Calculated properties

formula & space group & theory & remark & formation energy [eV/atom] & observed \\
\hline
Ga$_6$PAs$_5$ & C2 & DFT-HSE06 & - & -0.47 & - \\
W$_5$MgSe$_8$ & F$\bar{4}$3m & PET-OMat-S (machine-learned potential) & - & -0.02 & - \\
Mg$_4$BeSe$_3$Te$_2$ & Imm2 & SevenNet-l3i5 (machine-learned potential) & - & -0.96 & - \\
TlFe$_6$Ge & P4/mmm & DFT-r2SCAN & - & 0.16 & - \\
SnTaBa$_2$O$_6$ & P4/mmm & DFT-HSE06 & - & -2.59 & - \\
Rh$_6$Sc$_2$B & Fm$\bar{3}$m & DFT-HSE06 & doubtful: it includes the strain energy of another functional's geometry & -0.96 & - \\
WTi$_8$ & I4/mmm & rev-vdW-DF2 & doubtful: it includes the strain energy of another functional's geometry & 0.07 & - \\
YGa$_2$ScN$_4$ & Pmm2 & PET-OMat-S (machine-learned potential) & - & -0.93 & - \\
yttrium monoselenide (YSe) & F$\bar{4}$3m & DFT-PBEsol & - & -1.37 & - \\
Fe3Ni2 & P4/mmm & DFT-HSE06 & doubtful: it includes the strain energy of another functional's geometry & -0.09 & - \\
Ga$_2$SrBaF$_{10}$ & C2 & rSCAN & doubtful: it includes the strain energy of another functional's geometry & -3.48 & - \\
Bi2Te3-type indium sesquitelluride & - & vdW-DF-C09 & - & -0.28 & In2Te3 (F-43m): formation enthalpy = -47.4 kcal/mol, or -0.411 eV/atom (298 K, combustion calorimetry) \\